Calculated properties

Crystal, Symmetry, Case, expt., Functional, Remark, Result
GeMoSi7W3, "Cm, #8", -, -, SevenNet-l3i5 (machine-learned potential), -, bulk modulus B 213 GPa
HfO4Ti, "Cmmm, #65", biaxially strained by +1.6% in the (001) plane, -, DFT-PBE, -, effective mass of electrons 0.96 m₀
Cd2HgMgSe4, "Cm, #8", -, -, MACE-MPA-0+D3(BJ) (machine-learned potential), -, heat of formation -0.64 eV atom⁻¹
AsNbPTa, "Imm2, #44", biaxially strained by -2.4% in the (010) plane, -, DFT-r2SCAN, -, cell volume per atom 16.2 Å3/atom
4Hb-Se2Ta, -, biaxially strained by -2.4% in the (0001) plane, -, PBE+D3(BJ), -, "near-Fermi-level density of states (DOS, window half-width ≈ 0.4 eV) 0.503 states/eV per atom; energy difference ΔE with respect to the unstrained lattice 15.16 meV per atom; mean biaxial stress (tension positive) -5.047 GPa"
Sc2GeSiO7, Cm, -, -, DFT-PBEsol, doubtful: it includes the strain energy of another functional's geometry, heat of formation -2.92 eV atom⁻¹
Co5Pd3, "C2/m, #12", -, -, MEAM (force field), without LO-TO splitting, maximum zone-center phonon frequency (no LO-TO splitting) 339 cm-1
ZrMoN2, P-6m2, +2% biaxial strain in the (0001) plane, -, DFT-r2SCAN, -, calculated bandgap energy 0.00 eV
AgAlCu, "Imm2, #44", under uniaxial strain of +1% in the [001] direction, -, DFT-PBEsol, -, "near-Fermi-level density of states (DOS, window half-width ≈ 0.2 eV) 0.236 states/eV per atom; average Fermi velocity 10.81 10⁵ m/s"
O8SiZr3, "P-43m, #215", -, -, DFT-r2SCAN, -, heat of formation -3.58 eV atom⁻¹
tetragonal O3PbTi, "P4mm, #99", -, -, DFT-r2SCAN, -, calculated bandgap energy 2.01 eV
CMnP, "Pmm2, #25", -, -, MACE-MPA-0 (machine-learned potential), -, min. optical phonon freq. at Γ (imag. as negative) 36.42 cm-1
Al2SeS, P3m1, -, -, r2SCAN+D3(BJ), -, cell volume per atom 23.2 Å3/atom
Ge2Si2Ti3Zr, "Pm, #6", biaxially strained by -1.6% in the (010) plane, -, DFT-PBE, -, cell volume per atom 16.0 Å3/atom
AlAs4In5PSb, "Pm, #6", -, -, DFT-PBEsol, -, heat of formation -0.20 eV atom⁻¹
As2Bi2GaIn3, "P-4m2, #115", -, -, DFT-PBE, doubtful, elastic constant C44 18.36 GPa; Poisson's ratio (Voigt–Reuss–Hill average) 0.337; aggregate compressional wave velocity V_P 3.088 km/s; transverse sound velocity v_t of the polycrystalline aggregate 1.530 km/s; Debye temperature from elastic constants 159.2 K
Al2C2Ti3Y3, "P4mm, #99", -, -, DFT (LDA), -, "near-Fermi-level density of states (DOS, window half-width ≈ 0.2 eV) 0.711 states/eV per atom"
Sb2SnTe4, -, "freestanding sheet, ε_biax = +2% in plane", -, HSE06@PBE, -, electron affinity χ 4.33 eV
Li2Nb2O7Sr, "Cmcm, #63", under uniaxial strain of -1% in the [010] direction, -, DFT-PBEsol, -, effective mass of electrons 0.45 m₀
NbO6Pb2Sn, "I4mm, #107", -, -, SevenNet-0 (machine-learned potential), doubtful: it relaxed to a cell whose proportions differ from the given one's by over 8%, heat of formation -1.70 eV atom⁻¹
Nb5Si3, P63/mcm, -, "a = 7.505, c = 5.227 Å (Mn5Si3 type, Nowotny phase), density = 7.05 g/cm³ (hexagonal, stabilized by carbon, nitrogen and boron)", DFT-PBEsol, -, unit-cell edge length a 7.505 Å; unit-cell edge length c 5.221 Å; ρ_calc 7.156 g/cm³; avg. NN distance r_NN 2.593 Å; shortest Nb nearest-neighbour distance 2.587 Å; longest Nb bond length in the first coordination shell 3.249 Å
CaBe2As2, P-3m1, -, -, DFT-PBE, -, calculated bandgap energy 0.66 eV
CuMg, Pm-3m, -, -, PET-OMat-S (machine-learned potential), -, cell volume per atom 15.5 Å3/atom
Cs2HfI6, Fm-3m, "+3% biaxial strain in the (110) plane, other dimensions held", -, DFT-PBEsol, -, average high-frequency dielectric constant 4.159; direction-averaged n(0) 2.039